1. Y2SnTe4(001) [No. 12], 13.5 Å slab: HSE06 (remark: doubtful: it includes the strain energy of another functional's geometry) surface energy per unit area 0.9 J m⁻²
2. V2TiO5(010) [No. 63], 9.6 Å slab: r2SCAN conduction band minimum below the vacuum level 4.2 eV
3. FrLuSe2(11-20) [No. 166], 8.2 Å slab: HSE06 computed electronic band gap 2.7 eV
4. Pb3Zn2S2Te3(010) [No. 8], 4.1 Å slab: HSE06 average nearest-neighbor distance 2.551 Å, slab thickness between the outermost nuclei 3.181 Å, shortest interatomic distance 2.275 Å
5. HfIrCuAl [No. 216]: PET-OMAD-S (machine-learned potential) compression modulus 173 GPa
6. Ba2AuSe [No. 63]: r2SCAN unit-cell parameter a 4.586 Å, lattice parameter b 25.98 Å, cell parameter along the c axis 4.787 Å
7. Tl3SeF(010) [No. 11], 8.5 Å slab: HSEsol conduction band minimum below the vacuum level 2.5 eV
8. PtAu2Zn [P4mm]: HSE06 elastic tensor component C33 171.8 GPa, elastic tensor component C44 51.06 GPa, Poisson's ratio (Hill) 0.386
9. Mo4Cr3 [I4/mmm]: r2SCAN unit-cell parameter a 3.032 Å, cell parameter along the c axis 21.17 Å
10. LiCu2AgCl4 [No. 82]: HSE06 threshold energy for strong absorption (10 per micrometer) 5.706 eV, reflectance (589 nm) 8.280 %, refractive index at 589 nm 1.808, k at 589 nm 0.000, refractive index at 193 nm 2.080, k at 193 nm 0.280
11. YPd4Sb2(001) [No. 136], 8.6 Å slab: r2SCAN E_vac − E_F 4.5 eV
12. ZrNbNiP [P21/m], (010) surface, 3.6 Å film: HISS computed electronic band gap 0.0 eV